First-principles data

HSE06 + Boltzmann transport with a constant mean free path run on Lu7Pd2Te2 (Imm2), r2SCAN structure, axes a < c < b (remark: the same calculation in r2SCAN missed its lab check; so anisotropic that a polycrystal's value can lie far from the mean) finished: ordinary weak-field Hall coefficient at 295 K (negative if electron-like) (field along a) = 2.00 ×10⁻¹⁰ m³/C, ordinary weak-field Hall coefficient at 295 K (negative if electron-like) (field along b) = -7.21 ×10⁻¹⁰ m³/C, ordinary weak-field Hall coefficient at 295 K (negative if electron-like) (field along c) = -4.94 ×10⁻¹⁰ m³/C, ordinary weak-field Hall coefficient at 295 K (negative if electron-like) (averaged over directions) = -3.38 ×10⁻¹⁰ m³/C
HSE06 hybrid DFT run on wurtzite InN (P63mc, No. 186), Au-on-In substitution (AuIn) (remark: this method missed its lab check) finished: highest stable charge = 2 e, lowest stable charge = 0.00 e
BEEF-vdW on rev-vdW-DF2 geometries run on bare rutile GeO2(110), ordered monolayer of the sulfonic acid C8H18O3S (R-SO3H → RSO3* + H*, R = octyl, H* on a surface anion) (remark: not checked against measurements; sensitive to the slab's thickness; a small difference, which magnifies errors; at one density or more, not every molecule is bonded to the surface) finished: reaction energy per added molecule (on going from 3.74 to 4.20 per nm², negative if favourable) = 0.1 eV
r2SCAN ΔSCF on r2SCAN+rVV10 geometries run on (101) surface of α-cristobalite SiO2 with a single-silanol density of 4.9 nm⁻², C atom (in C2H6Al; bonded to 3 H and C) of the adsorbed product of the step O-AlEt2* → O-AlHEt* + CH2=CH2 (earlier: AlEt3 monomer binds at O-H and loses Et as C2H6), 0.61 nm⁻² coverage (remark: its lab check passed, but had no case like this; the product may have lower forms) finished: core-level C 1s binding energy (from the vacuum level of the adsorbate-free surface, calibrated to one measured line) = 289.64 eV
rev-vdW-DF2 run on unmodified aluminum (111), ordered monolayer of the thiol C6H5F9S (R-SH → RS* + ½ H2, R = 1H,1H,2H,2H-perfluorohexyl), areal density 2.9 nm⁻², 1-molecule supercell (remark: not checked against measurements; a thicker slab binds a little more weakly) finished: reaction energy per molecule (from the uncoated surface and the gas, negative if favourable) = -1.59 eV, reaction energy per area (from the uncoated surface and the gas, negative if favourable) = -4.6 eV/nm²
HSE06-D3(BJ)//r2SCAN+rVV10 run on bare Ge(111)-(2×2) surface with adatoms, reaction SiF4(g) → SiF3* + F* (dissociative adsorption; SiF3 goes to the Ge rest atom and F to the Ge adatom) at an adatom and the nearest rest atom (bare Ge and bare Ge), 1.66 nm² surface cell (remark: not checked against measurements) finished: adsorption energy before reaction (negative if bound) = -0.30 eV, reaction energy (from the separated reactants to the product) = -0.22 eV
r2SCAN on HSE06 geometries run on monoclinic HfO2 (P21/c), Sr on Hf's site next to interstitial Cu, charge 0, spin 1/2, about C1 symmetry, nucleus: Cu with 4 O at 1.90 to 1.93 Å and 2 Hf at 2.55 Å, part of the defect and with the most spin (remark: transition-metal guests' couplings missed their lab check; the orbital term is left out, and may be large) finished: axial ⁶³Cu hyperfine coupling b (A∥ = a + 2b) = -223 MHz
rev-vdW-DF2//r2SCAN+rVV10 run on initially bare α-MoO3(010), after replacing 7.0 O per nm² by S, reaction O(surface) + H2S(g) → S(surface) + H2O(g), 1.29 nm² surface cell (remark: not checked against measurements; the slab may be too thin) finished: mean reaction energy (from zero up to this coverage) = -0.15 eV, mean reaction energy (from 5.4 per nm² up to this coverage) = -0.15 eV
HSE06 hybrid DFT run on 3C-SiC (F-43m), Cu on Si's site, 3C polytype, charge 0, spin 3/2, about Td symmetry, nucleus: Si with 4 C at 1.89 Å, 5.34 Å from the atom with the most spin, mean of 12 alike (remark: the isotropic part lacks core polarization) finished: principal ²⁹Si hyperfine value (smallest in size) = 0.61 MHz, principal ²⁹Si hyperfine value (middle in size) = 0.94 MHz, principal ²⁹Si hyperfine value (largest in size) = 1.00 MHz
ωB97X-D3(BJ) run on the transition state of the gas-phase reaction Hf(CH3)2Cp2 + HOSiH2OSiH2OH → Hf(OSiH2OSiH2OH)(CH3)2Cp + CpH, singlet path, step 1 of 2; path: direct proton transfer from the second OH; second reactant: a molecular model of a pair of neighbouring silanols; surface modeled: silica finished: Hf-O distance (bond that the reaction forms) = 2.41 Å, Hf-O Mayer bond order (bond that the reaction forms) = 0.28, H-C distance (bond that the reaction forms) = 1.40 Å, H-C Mayer bond order (bond that the reaction forms) = 0.49, H-O distance (bond that the reaction forms) = 2.72 Å, H-O Mayer bond order (bond that the reaction forms) = 0.00
HSE06 hybrid DFT run on beta-Si3N4 (P63/m), interstitial Rh, charge +2, spin 1/2, about Ci symmetry, nucleus: Si with 4 N at 1.72 to 1.80 Å, 3.45 Å from the atom with the most spin, mean of 2 alike finished: net spin on the atom (in its Voronoi cell) = 0.000 electrons
r2SCAN meta-GGA run on NbSi2 (P6222), Ca on Nb's site (remark: not checked against measurements) finished: solution energy (against bulk Ca and bulk Nb) = 3.31 eV
rev-vdW-DF2 run on Al(iPr-amd)(CH3) adsorbed on Al-terminated Ni2Al3(10-11), iPr-amd: N,N'-diisopropylacetamidinate finished: work function change on adsorption (one adsorbate per 1.93 nm²) = -0.44 eV, highest harmonic wavenumber of the adsorbate = 3057 cm-1
RPBE//rev-vdW-DF2 run on W–ring bond cleavage in W(cyclo[CCHCHCHCHCH])(C6H6)* on W(110) to give adsorbed W(C6H6) and adsorbed cyclo[CCHCHCHCHCH] (remark: an adsorbate's ring lies on the surface, and has nearly left its metal) finished: activation barrier from the adsorbed reactant = 0.49 eV
rev-vdW-DF2//r2SCAN+rVV10 run on bare m-WO3(001), reaction MeOH → OMe* + H* (dissociative adsorption), 1.08 nm² surface cell (remark: r2SCAN+rVV10 missed its lab check on barriers; the saddle may be that of another motion) finished: activation barrier (from the adsorbed state) = 1.15 eV, transition-state energy (relative to the separated reactants) = -0.04 eV, reverse barrier = 0.02 eV
binary-encounter-Bethe (BEB) theory on G0W0 levels//ωB97X-D3(BJ) run on gaseous GeCp(OH), name: (cyclopentadienyl)(hydroxo)germanium (remark: this method missed its lab check) finished: peak total electron-impact ionization cross section = 17.9 Å²
HSE06 hybrid DFT run on monoclinic Ga2O3, As-on-Ga substitution (AsGa), charge +1, spin 1/2, on the Ga site with 4 O at a mean 1.84 Å, about Cs symmetry, nucleus: Ga with 4 O at 1.83 to 1.86 Å, 5.89 Å from the atom with the most spin (remark: this charge is never the stable one; the isotropic part lacks core polarization) finished: isotropic ⁶⁹Ga hyperfine coupling a = 22.4 MHz, axial ⁶⁹Ga hyperfine coupling b (A∥ = a + 2b) = 1.27 MHz
r2SCAN meta-GGA run on amorphous In-Ga oxide (In:Ga = 1:5), O atom (bonded to 1 In and 2 Ga; 3.96 Å from the defect) at an O vacancy with one H 4.1 Å away (charge +1; as H on metal; the missing O was bonded to 3 Ga; the metals nearest to the vacant site are Ga at 2.2 Å, Ga at 2.6 Å, Ga at 2.9 Å, Ga at 3.1 Å and Ga at 3.1 Å) (remark: such values missed their lab check; a learned potential made the glass) finished: quadrupole coupling C_Q of ¹⁷O = 5.55 MHz, field-gradient asymmetry η = 0.32
r2SCAN+rVV10//rev-vdW-DF2 run on Langmuir–Hinshelwood step between Ru(hfac)* and H* forming Ru* and Hhfac* on Ru(0001), Hhfac: hexafluoroacetylacetone (enol), hfac: hexafluoroacetylacetonate (remark: the same calculation in rev-vdW-DF2 missed its lab check; the barrier may be far too high, as the path may not begin at the reactant's lowest pose; an earlier saddle may be higher) finished: activation barrier from the separately adsorbed reactants = 1.63 eV
PBEsol on HSE06 geometries run on alpha-Al2O3 (R-3c), Ca on Al's site next to Si on Al's site, charge +1, spin 1/2, about C1 symmetry, nucleus: Si with 6 O at 1.80 to 1.84 Å, part of the defect, 5.28 Å from the atom with the most spin finished: net spin on the atom (in its Voronoi cell) = 0.000 electrons
r2SCAN molecular dynamics run on bare (110) face of Cu, recoil ejection of Cu from the surface, outermost Cu with 7 Cu–Cu bonds to the surface, kicked 50° from the outward normal at a random open azimuth, 0.72 nm² cell, 0 K (remark: this method missed its lab check on differences between elements' cohesive energies; may be off, as the trajectory didn't conserve energy well; it passes close to another atom; a weaker kick sends it skimming sideways, and might free it in the end; from the kinematics of one elastic head-on hit from behind, so not a sputtering threshold) finished: minimum He ion energy to give the threshold recoil = 48.7 eV, minimum Ne ion energy to give the threshold recoil = 14.8 eV, minimum Ar ion energy to give the threshold recoil = 11.5 eV, minimum Kr ion energy to give the threshold recoil = 11.1 eV, minimum Xe ion energy to give the threshold recoil = 12.4 eV, minimum electron energy to give the threshold recoil = 252 keV
rev-vdW-DF2 run on Al(CH3)3Cl* on Rh(100) finished: shortest bond from adsorbate C to surface Rh = 2.09 Å, shortest bond from adsorbate Cl to surface Rh = 2.46 Å, longest Al-C bond length within the adsorbate = 2.47 Å, Al-Cl bond length within the adsorbate = 2.26 Å
rev-vdW-DF2 run on isolated Sb adatom on Cl-covered Si(111) (Cl bound 1:1 to the top-layer Si atoms) (remark: not checked against measurements; the adatom is metastable, as it's lower once it enters or rearranges the surface) finished: adsorption energy from the free atom (negative if bound) = -0.164 eV
PBE0-D3(BJ)//ωB97X-D3(BJ) run on gas-phase dissociative ionization e⁻ + Mo(CO)5(py) → Mo(CO)4(py)⁺ + CO + 2 e⁻, py: pyridine (remark: not checked against measurements) finished: thermochemical threshold energy at 0 K = 8.75 eV
r2SCAN meta-GGA run on amorphous indium gallium oxide with an atomic In:Ga ratio of 1:2, O atom (bonded to 2 In and 1 Ga; 3.66 Å from the defect) at interstitial H (charge +1; as a hydroxyl; nearest metals Ga at 2.4 Å, Ga at 2.4 Å, Ga at 3.0 Å, Ga at 3.1 Å and In at 3.4 Å) (remark: such values missed their lab check; a learned potential made the glass) finished: quadrupole coupling C_Q of ¹⁷O = 4.15 MHz, field-gradient asymmetry η = 0.60
r2SCAN meta-GGA run on O interstitial near the amorphous HfO2/amorphous In2O3 interface, at a depth of 1.4 Å in amorphous In2O3 from interface 1, bonded to 2 In + 1 O for q = +2 and to 4 In for q = -2 (remark: one site in one model; not converged with the cell's size; its depth differs with its charge; the same calculation in HSE06 missed its lab check) finished: effective correlation energy U (charge 0) = 1.08 eV
DD-RSH-CAM run on stibnite Sb2S3 (Pnma), interstitial B (remark: a lower state may be missing; this method missed its lab check) finished: highest stable charge = 3 e, lowest stable charge = -1 e
transition-state theory with Eckart tunneling on r2SCAN-D4//ωB97X-D3(BJ) run on the gas-phase abstraction Rh(EtCp)(chd) + OH → Rh(cyclo[CH2CHCHCHCHCH])(EtCp) + H2O, chd: 1,3-cyclohexadiene (remark: not checked against measurements; in ωB97M-V at 300 °C it's limited by collisions, so only an upper bound; part of the path wasn't followed, so the barrier may be higher; overstated, as the saddle lies below the reactants) finished: log10 of the rate constant in cm³ molecule⁻¹ s⁻¹ (100 °C, high-pressure limit) = -9.3, log10 of the rate constant in cm³ molecule⁻¹ s⁻¹ (200 °C, high-pressure limit) = -9.2, log10 of the rate constant in cm³ molecule⁻¹ s⁻¹ (300 °C, high-pressure limit) = -9.2, log10 of the rate constant in cm³ molecule⁻¹ s⁻¹ (400 °C, high-pressure limit) = -9.1
r2SCAN+rVV10//rev-vdW-DF2 run on dissociation of adsorbed Al(C2H5)3 into adsorbed Al(C2H5)2 and C2H5 on the Al/Sc-terminated Al3Sc(111) surface bearing 6.9 Br atoms per nm², surface cell area 1.16 nm² (remark: the same calculation in rev-vdW-DF2 missed its lab check on clean surfaces' barriers) finished: activation barrier from the adsorbed reactant = 0.98 eV, energy of the transition state relative to the gas-phase reactant = 0.34 eV
r2SCAN meta-GGA run on wurtzite GaN (P63mc), B on Ga's site next to Ca on Ga's site, charge -1, Cs symmetry, local vibrational mode: the 2nd highest of 8 found about its light atoms (remark: the structure may be metastable in r2SCAN) finished: share of the mode's kinetic energy (on the defect's B) = 0.65, share of the mode's kinetic energy (on an N 1.56 Å from the defect's B, the higher in share of 2 such) = 0.11, share of the mode's kinetic energy (on an N 1.56 Å from the defect's B, the lower in share of 2 such) = 0.11, share of the mode's kinetic energy (on an N 1.46 Å from the defect's B) = 0.06, angle of the motion from the c axis (for the defect's B) = 90 degrees
r2SCAN meta-GGA run on OsAl (Pm-3m), Zn on Al's site (remark: not checked against measurements) finished: solution energy (against bulk Zn and bulk Al) = 1.82 eV
ωB97M-V/SMD//B3LYP-D4 run on the aqueous cleavage of the Zn-O bond of Zn(OH)(H2O)2-OSn(OH)3 (a cluster model of an oxide of In, Ga, Zn or Sn, such as IGZO or ITO) by HCl, 3 further explicit waters, etchant at 1 mol/L, its parts already together, a path on which the metal first binds the new group (remark: this method missed its lab check; the change with temperature is unreliable; the metal has fewer neighbors than in many solids, so may react far more easily than its film; the metal may hold too few waters; ωB97M-V's barriers on metals are below measured ones; forms with a further bridge, which can be much lower, were left out) finished: Gibbs energy barrier at 80 °C (largest rise from the reactants or any minimum reached first) = 30.9 kJ/mol, log10 of the Eyring rate per bond in s⁻¹ (80 °C, 1 mol/L of preassociated etchant) = 8.3